Computed values

Mg<sub>2</sub>Ga<sub>2</sub>Se<sub>5</sub> [P-3m1] was studied in rev-vdW-DF2, where its E<sub>form</sub> equals -0.88 eV atom⁻¹.

Within the Boltzmann equation for a metal (on r2SCAN's electron-phonon coupling, with PBEsol's spin-orbit correction), Hf<sub>4</sub>GaGe [I422] is found to have an electron λ<sub>mfp</sub> (300 K, r2SCAN, any SOC correction applied) of 5.5 nm, an intrinsic (phonon-limited) resistivity ρ<sub>e</sub>-ph at T = 300 K (r²SCAN plus SOC correction, if any) of 31.84 μΩ cm, a r2SCAN resistivity of a square wire of width 8 nm at 300 K, including any spin-orbit correction of 28.1 μΩ cm, a Drude relaxation time at 300 K (r2SCAN, with any spin-orbit correction) of 12.3 fs, a ratio of the largest to the smallest principal resistivity of 2.24 and a minimum eigenvalue of the electron-phonon resistivity tensor ρ<sub>e</sub>-ph at 300 K of 20.07 μΩ cm.

Cs<sub>2</sub>ZnSnTe<sub>4</sub> [I-42m] was studied in r2SCAN+rVV10, where its E<sub>form</sub> equals -0.80 eV atom⁻¹.

Within r2SCAN, osmium monoboride (OsB) [P-6m2] is found to have an E<sub>form</sub> of -0.26 eV atom⁻¹.

Within r2SCANh, SnNb2O6 [C2/c] is found to have a net spin moment of 0.00 μB per atom.

Within r2SCAN+rVV10, Ta<sub>2</sub>Te<sub>9</sub> [P-1] is found to have a lattice thermal conductivity along the a axis at 300 K from the Boltzmann transport equation with r2SCAN of 0.98 W/(m·K), a BTE-calculated b-direction phonon thermal conductivity κ<sub>ph</sub> at 300 K in r2SCAN of 0.74 W/(m·K), a phonon thermal conductivity along the c axis at 300 K from r2SCAN Boltzmann transport calculations of 0.75 W/(m·K), a phonon mean free path at 50% cumulative lattice thermal conductivity at 300 K (BTE, r2SCAN) of 27.0 nm, a lattice contribution to the thermal conductivity at 300 K (directional average, single isotope per element, r2SCAN + BTE) of 0.92 W/(m·K) and a r2SCAN BTE 4ph share of heat-carrying phonon scattering at T = 300 K of 13.6 %.

Within r2SCAN+rVV10, Bi<sub>3</sub>OTe<sub>3</sub> [P6<sub>3</sub>/m] is found to have a volume of 32.5 Å³ per atom.

Within r2SCAN+rVV10, a (100) slab of bismuth manganite (BiMnO<sub>3</sub>) [Pnma] is found to have an E<sub>vac</sub> − E<sub>VBM</sub> of 4.99 eV.